formula & system & method & remark & result \\
\hline
H interstitial at Si$_3$N$_4$/polar GaN interfaces & 5.4 Å into the GaN from interface 2, the N face, (000-1), of GaN against Si3N4, bonded to 1 Ga + 1 N at charge +1, bonded to 3 Ga at charge -1, Fermi level at the VBM of GaN, against H2 molecules & HISS & one site in one model; the H stays a proton, with its electrons on the stack's own atoms; not checked against measurements & formation energy (charge 0) 3.01 eV \\
ionizing collision of an electron with a free SOCl molecule producing SCl + O⁺ + 2e & - & ωB97M-V//ωB97X-D3(BJ) & not checked against measurements; unsure, as CCSD(T) disagrees & thermochemical threshold energy at 0 K 18.55 eV \\
interstitial H in amorphous InGaZnO4 of low density (5.53 g/cm³) & 168-atom sample no. 1 & r2SCAN + transition-state theory & a learned potential made the glass; the activation energy is too high, to judge by measurements & log10 of the defect's diffusivity in cm²/s (charge +1, at 100 °C) -16.5; log10 of the defect's diffusivity in cm²/s (charge +1, at 200 °C) -13.3; log10 of the defect's diffusivity in cm²/s (charge +1, at 300 °C) -11.2; log10 of the defect's diffusivity in cm²/s (charge +1, at 400 °C) -9.8 \\
Si(111) with one H on every top Si atom after H→I exchange of 7.8 per nm² & reaction H(surface) + 1/2 I2(g) → I(surface) + 1/2 H2(g), 1.15 nm² surface cell & RPBE//r2SCAN+rVV10 & r2SCAN+rVV10 missed its lab check on metals & mean reaction energy (from zero up to this coverage) -0.22 eV \\